Computed values

HfTi3As2P2 in P3m1, #156 / DFT-r2SCAN / first-neighbor distance r(Ti–P) 2.45 Å / first-neighbor distance r(Hf–P) 2.55 Å / first-neighbor distance r(Ti–As) 2.64 Å